DFT results

1. diamond cubic silicon, zinc interstitial defect, charge +1, spin 1/2, about Td symmetry, nucleus: Si with 4 Si at 2.36 to 2.42 Å and 1 Zn at 2.76 Å, 2.76 Å from the atom with the most spin, mean of 6 alike: HSE (remark: probably depends on the cell's size; the isotropic part lacks core polarization) isotropic ²⁹Si hyperfine coupling a -26.3 MHz, axial ²⁹Si hyperfine coupling b (A∥ = a + 2b) -0.43 MHz
2. β-silicon nitride in P6_3/m, no. 176, gold-for-silicon substitution, charge -2, spin 1/2, about C1 symmetry, nucleus: Si with 4 N at 1.67 to 1.75 Å, 3.14 Å from the atom with the most spin: PBEsol on HSE06 geometries (remark: the isotropic part lacks core polarization) isotropic ²⁹Si hyperfine coupling a -0.92 MHz, axial ²⁹Si hyperfine coupling b (A∥ = a + 2b) -2.16 MHz
3. 4H-SiC in P63mc, O on C's site next to a vacancy of C, 4H polytype, charge -1, spin 1/2, on the hexagonal site of C and the quasi-cubic site of C, about Cs symmetry, nucleus: Si with 2 C at 2.19 to 2.20 Å and 3 Si at 2.30 to 2.42 Å, with the most spin: HSE (remark: the isotropic part lacks core polarization) isotropic ²⁹Si hyperfine coupling a -767 MHz, axial ²⁹Si hyperfine coupling b (A∥ = a + 2b) -7.55 MHz
4. α-quartz silicon dioxide in P3_221, no. 154, iridium-for-silicon substitution, charge +2, spin 1/2, about C2 symmetry, nucleus: Si with 4 O at 1.58 to 1.74 Å, 3.23 Å from the atom with the most spin, mean of 2 alike: PBEsol on HSE06 geometries (remark: the isotropic part lacks core polarization) isotropic ²⁹Si hyperfine coupling a 0.44 MHz, axial ²⁹Si hyperfine coupling b (A∥ = a + 2b) -0.44 MHz